Calculated properties

| formula | space group | system | method | remark | result |
|---|---|---|---|---|---|
| diamond cubic silicon | - | pair made of substitutional As and substitutional Pt (AsSi–PtSi), spin state with total moment 1 μB for defect charge 0 and 2 μB for defect charge -1 | HISS | the spin is unsure; such values missed their lab check | E_em for electron capture at q = 0 (vertical, if radiative) 0.11 eV; vertical optical transition energy for electron ionization at q = -1 0.38 eV; vertical PL energy, valence band hole captured by the defect at q = -1 1.04 eV; optical ionization energy (vertical) for hole detrapping from charge 0 1.31 eV |
| α-gallium nitride | - | pair made of a B atom occupying a Ga lattice site and a Li atom occupying a Ga lattice site (BGa–LiGa), total magnetic moment 1 μB for q = +1 and 0 μB for q = 0, metastable configuration at q = +1 | r²SCAN | the same atoms are lower as another defect; the spin is unsure; one charge would lose its carrier to a band; such energies were too low in their lab check | E_em for electron capture at q = +1 (vertical, if radiative) 2.17 eV; optical ionization energy (vertical) for hole detrapping from charge +1 0.20 eV |
| rutile titanium dioxide | - | Cu atom occupying a Ti lattice site (CuTi), total magnetic moment 5 μB for q = +2 and 4 μB for q = +1, metastable configuration at q = +1 | HSE06 | the same atoms are lower as another defect; depends on the cell's size; such energies were too low in their lab check | E_em for electron capture at q = +2 (vertical, if radiative) 1.89 eV |
| C-type yttria | - | Cu atom occupying an Y lattice site (CuY), yttrium site having 6 oxygen neighbours, mean distance 2.28 Å, excess of spin-up over spin-down worth 1 μB at charge +1 and 2 μB at charge 0, charge +1 relaxed to a metastable form | r²SCAN | may be a broken-symmetry spin state; such energies were too low in their lab check | E_em for electron capture at q = +1 (vertical, if radiative) 3.56 eV |
| InGaZnO4 (IGZO) | #10 | pair made of a Hf atom occupying an In lattice site and the O self-interstitial (Hf_In–O_i), ordered cation arrangement, at the In site with 6 O nearest neighbours, mean distance 2.19 Å, net magnetization 1 μB in charge state +2 and 0 μB in charge state +1 | r²SCAN | one charge would lose its carrier to a band; such energies were too low in their lab check | E_em for electron capture at q = +2 (vertical, if radiative) 0.97 eV; optical ionization energy (vertical) for hole detrapping from charge +2 0.82 eV |
| cubic indium(III) oxide | - | pair made of a Mo atom occupying an In lattice site and the In vacancy (MoIn–VIn), 6-fold O-coordinated In site (mean distance 2.19 Å) and 6-fold O-coordinated In site (mean distance 2.19 Å), total magnetic moment 0 μB for q = +2 and 1 μB for q = +1, metastable configuration for q = +1 | DD-r²SCAN | one charge is never the lowest (negative U); the host also self-traps holes; such values missed their lab check | vertical PL energy, valence band hole captured by the defect at q = +1 1.27 eV |
| baddeleyite-type hafnia | - | pair made of a W atom occupying a Hf lattice site and the O vacancy (WHf–VO), oxygen site having 3 hafnium neighbours, mean distance 2.08 Å, excess of spin-up over spin-down worth 2 μB at charge 0 and 3 μB at charge -1, charge 0 relaxed to a metastable form | HSE06 | such energies were too low in their lab check | E_em for electron capture at q = 0 (vertical, if radiative) 0.37 eV; vertical optical transition energy for electron ionization at q = -1 2.41 eV |
| monoclinic gallium(III) oxide | - | pair made of a Zr atom occupying a Ga lattice site and the O vacancy (ZrGa–VO), on the 6-fold O-coordinated Ga site (mean Ga–O 2.00 Å) and the 4-fold Ga-coordinated O site (mean O–Ga 2.01 Å), magnetic moment 1 μB in the +2 charge state and 0 μB in the +1 state, metastable configuration for charges +2 and +1 | HSE06 | one charge is never the lowest (negative U); the pair isn't bound at some charges; the host also self-traps holes; such energies were too low in their lab check | vertical PL energy, valence band hole captured by the defect at q = +1 1.10 eV; optical ionization energy (vertical) for hole detrapping from charge +2 3.53 eV |
| C | Fd-3m | vacancy of C next to a vacancy of C, net spin 1 μB at charge +1 and 2 μB at charge 0 | HSE06 | the spin is unsure; such energies were too low in their lab check | E_em for electron capture at q = +1 (vertical, if radiative) 4.19 eV; vertical optical transition energy for electron ionization at q = 0 4.40 eV; vertical PL energy, valence band hole captured by the defect at q = 0 0.89 eV; optical ionization energy (vertical) for hole detrapping from charge +1 1.11 eV |
| zinc-blende ZnSe | #216 | Pb atom occupying a Zn lattice site (PbZn), spin state with total moment 0 μB for defect charge +2 and 1 μB for defect charge +1 | DD-r²SCAN | such values missed their lab check | E_em for electron capture at q = +2 (vertical, if radiative) 1.86 eV; vertical optical transition energy for electron ionization at q = +1 2.66 eV; vertical PL energy, valence band hole captured by the defect at q = +1 0.15 eV; optical ionization energy (vertical) for hole detrapping from charge +2 0.95 eV |
| wurtzite aluminum nitride | - | W atom occupying an Al lattice site (WAl), spin state with total moment 0 μB for defect charge +3 and 1 μB for defect charge +2 | HISS | such values missed their lab check | E_em for electron capture at q = +3 (vertical, if radiative) 3.79 eV; vertical optical transition energy for electron ionization at q = +2 5.58 eV; vertical PL energy, valence band hole captured by the defect at q = +2 1.03 eV; optical ionization energy (vertical) for hole detrapping from charge +3 2.82 eV |
| zinc-blende InP | F-43m | Ru on In's site, net spin 1 μB at charge 0 and 2 μB at charge -1 | HISS | such values missed their lab check | E_em for electron capture at q = 0 (vertical, if radiative) 0.19 eV; vertical optical transition energy for electron ionization at q = -1 0.65 eV; vertical PL energy, valence band hole captured by the defect at q = -1 1.08 eV; optical ionization energy (vertical) for hole detrapping from charge 0 1.54 eV |
| hexagonal lanthana | #164 | N atom occupying an O lattice site (NO), spin state with total moment 2 μB for defect charge +3 and 1 μB for defect charge +2 | HSE06 | one charge is never the lowest (negative U); such energies were too low in their lab check | E_em for electron capture at q = +3 (vertical, if radiative) 2.35 eV; vertical optical transition energy for electron ionization at q = +2 4.95 eV |
| ZB gallium arsenide | - | Cu atom occupying a Ga lattice site (CuGa), spin state with total moment 2 μB for defect charge 0 and 1 μB for defect charge -1 | HSE06 | such energies were too low in their lab check | E_em for electron capture at q = 0 (vertical, if radiative) 1.07 eV; vertical optical transition energy for electron ionization at q = -1 1.22 eV; vertical PL energy, valence band hole captured by the defect at q = -1 0.13 eV; optical ionization energy (vertical) for hole detrapping from charge 0 0.28 eV |
| B4 zinc oxide | - | pair made of a Cu atom occupying a Zn lattice site and the O vacancy (CuZn–VO), spin state with total moment 1 μB for defect charge +2 and 0 μB for defect charge +1 | HSE06 | such energies were too low in their lab check | E_em for electron capture at q = +2 (vertical, if radiative) 0.12 eV; vertical optical transition energy for electron ionization at q = +1 1.80 eV; vertical PL energy, valence band hole captured by the defect at q = +1 0.74 eV; optical ionization energy (vertical) for hole detrapping from charge +2 2.43 eV |
| α-aluminum oxide | - | pair made of a N atom occupying an O lattice site and the O vacancy (NO–VO), spin state with total moment 1 μB for defect charge 0 and 0 μB for defect charge -1 | r²SCAN | such energies were too low in their lab check | E_em for electron capture at q = 0 (vertical, if radiative) 1.67 eV; vertical optical transition energy for electron ionization at q = -1 4.82 eV; vertical PL energy, valence band hole captured by the defect at q = -1 2.33 eV; optical ionization energy (vertical) for hole detrapping from charge 0 5.48 eV |
| m-zirconium dioxide | - | N interstitial defect (N_i), total magnetic moment 1 μB for q = +4 and 0 μB for q = +3, metastable configuration at q = +3 | DD-r²SCAN | one charge is never the lowest (negative U); such values missed their lab check | E_em for electron capture at q = +4 (vertical, if radiative) 2.92 eV |
| 4H-silicon carbide | - | pair made of a B atom occupying a C lattice site and a Mg atom occupying a Si lattice site (BC–MgSi), C_h plus Si_h, net spin 0 μB at charge +3, 1 μB at charge +2, metastable at charge +2 | HSE06 | it has rearranged away from the named sites; the same atoms are lower as another defect; one charge is never the lowest (negative U); such energies were too low in their lab check | E_em for electron capture at q = +3 (vertical, if radiative) 1.35 eV; vertical optical transition energy for electron ionization at q = +2 2.34 eV; vertical PL energy, valence band hole captured by the defect at q = +2 0.80 eV; optical ionization energy (vertical) for hole detrapping from charge +3 1.80 eV |
| HfZrO4 | Pc | W on Hf's site next to interstitial H, net spin 0 μB at charge +3 and 1 μB at charge +2 | HSE06 | the pair isn't bound at some charges; the host also self-traps holes; such energies were too low in their lab check | vertical PL energy, valence band hole captured by the defect at q = +2 1.93 eV; optical ionization energy (vertical) for hole detrapping from charge +3 3.90 eV |
| beta-silicon nitride | #176 | Tc atom occupying a Si lattice site (TcSi), total magnetic moment 2 μB for q = -3 and 3 μB for q = -4, metastable configuration at q = -3 | DD-r²SCAN | one charge is never the lowest (negative U); an unsure charge correction; such values missed their lab check | E_em for electron capture at q = -3 (vertical, if radiative) 1.58 eV; vertical optical transition energy for electron ionization at q = -4 4.25 eV; vertical PL energy, valence band hole captured by the defect at q = -4 2.70 eV; optical ionization energy (vertical) for hole detrapping from charge -3 5.37 eV |
| cubic boron arsenide | #216 | Mn atom occupying a B lattice site (MnB), spin state with total moment 4 μB for defect charge 0 and 5 μB for defect charge -1 | HISS | such values missed their lab check | E_em for electron capture at q = 0 (vertical, if radiative) 1.53 eV; vertical optical transition energy for electron ionization at q = -1 1.74 eV; vertical PL energy, valence band hole captured by the defect at q = -1 0.41 eV; optical ionization energy (vertical) for hole detrapping from charge 0 0.62 eV |
| hexagonal boron nitride | - | antisite B on the N sublattice (BN), spin state with total moment 1 μB for defect charge -1 and 0 μB for defect charge -2 | DD-r²SCAN | such values missed their lab check | E_em for electron capture at q = -1 (vertical, if radiative) 0.41 eV; vertical optical transition energy for electron ionization at q = -2 2.62 eV; vertical PL energy, valence band hole captured by the defect at q = -2 4.12 eV; optical ionization energy (vertical) for hole detrapping from charge -1 6.32 eV |